formula & system & method & remark & quadrupole coupling C_Q of ¹¹⁵In [MHz] \\
\hline
amorphous In-Ga-Zn oxide (In:Ga:Zn = 10:1:1) & In atom (bonded to 5 O; 2.93 Å from the defect) at interstitial H (charge -1; as a hydroxyl; nearest metals In at 2.4 Å, In at 2.5 Å, In at 2.6 Å, In at 2.7 Å and In at 2.9 Å) & LAK on r2SCAN geometries & such values missed their lab check, which had only other elements; a learned potential made the glass; the structure isn't a minimum in HSE06; it may ionize in a larger cell; metals trap two of the electrons, and in HSE06 such forms are almost never as stable as charge +1; includes a lasting rearrangement of the glass & -201 \\